With r2SCAN+rVV10, we obtain for substitutional tantalum on the tin site in distrontium stannate (Sr$_{2}$SnO$_{4}$) (P4$_{2}$/ncm, tetragonal) (1-in-4 replacement) a ΔE$_{sub}$ of -2.39 eV.
With LDA, we obtain for substitutional germanium on the nitrogen site in magnesium carbodiimide (MgCN$_{2}$) (R$\bar{3}$m, rhombohedral) (1-in-32 replacement) (remark: doubtful: it includes the strain energy of another functional's geometry) a ΔE$_{sub}$ of 6.98 eV.
With r²SCAN, we obtain for substitutional hafnium on the niobium site in Mo$_{4}$Nb (I4/m, tetragonal) (1-in-5 replacement) a ΔE$_{sub}$ of 0.06 eV.
Calculations on substitutional boron on the zinc site (site 2 of 6) in CdS$_{7}$Zn$_{6}$ (R3m, rhombohedral) (1-in-18 replacement) with LDA (remark: doubtful: it includes the strain energy of another functional's geometry) yield a ΔE$_{sub}$ of 3.06 eV.
Calculations on Ti substituting for Si (site 3 of 3) in open-framework Si (Si24) (Cmcm) (1 in 36) with SG4 yield a ΔE$_{sub}$ of 2.38 eV.
With r²SCAN, we obtain for Te substituting for P in In3NP2 (I-4m2) (1 in 10) a ΔE$_{sub}$ of 0.56 eV.
Calculations on substitutional mercury on the aluminum site in chalcopyrite copper aluminum selenide (1-in-8 replacement) with LDA (remark: doubtful: it includes the strain energy of another functional's geometry) yield a ΔE$_{sub}$ of 2.05 eV.
Calculations on substitutional tin on the titanium site in AlB2-type titanium diboride (P6/mmm, hexagonal) (1-in-8 replacement) with r2SCAN-L yield a ΔE$_{sub}$ of 7.64 eV.
Calculations on substitutional hafnium on the zirconium site in GeRhZr$_{4}$ (I422, tetragonal) (1-in-16 replacement) with HSE06 yield a ΔE$_{sub}$ of 0.09 eV.
With BEEF-vdW, we obtain for substitutional lanthanum on the barium site in Ba$_{2}$Pt$_{3}$Si$_{4}$Zn (C222, orthorhombic) (1-in-6 replacement) (remark: doubtful: it includes the strain energy of another functional's geometry) a ΔE$_{sub}$ of -1.34 eV.
With MACE-MPA-0 (machine-learned potential), we obtain for substitutional iridium on the ruthenium site (site 2 of 3) in CoGa$_{4}$La$_{2}$Ru$_{3}$ (C222, orthorhombic) (1-in-9 replacement) a ΔE$_{sub}$ of -0.81 eV.
Calculations on substitutional copper on the silicon site in hexagonal tungsten silicide (1-in-18 replacement) with GGA-PBEsol yield a ΔE$_{sub}$ of 0.15 eV.